Calculated properties

We ran SevenNet-l3i5 (machine-learned potential) on ZnAl2Se2Te2 in #5 and found that its cell volume per atom is 29 A^3/atom.
When Hf7V in #187 ((0001) biaxial strain, ε∥ = +2%, ε⊥ = 0) is calculated with DFT (PBEsol) (remark: doubtful), the mean distance to the closest neighbouring atom is 3.001 Å, the shortest V–neighbor distance in the first coordination shell is 2.811 Å and the d_max from V to its first coordination shell is 3.205 Å.